Simulation summary

According to r2SCAN, intermetallic ThCu5Hg (Pnma, No. 62) has a volume per atom of 15.7 A^3/atom.
According to r2SCAN, InAsS4 (I-4, No. 82) has a volume per atom of 26.5 A^3/atom.
At the r2SCAN level, Y2Co2SiC (Immm, No. 71) shows a volume per atom of 16.5 A^3/atom.
At the r2SCAN level, intermetallic Fe3Ir4 (C2/m, No. 12) shows a volume per atom of 13.4 A^3/atom.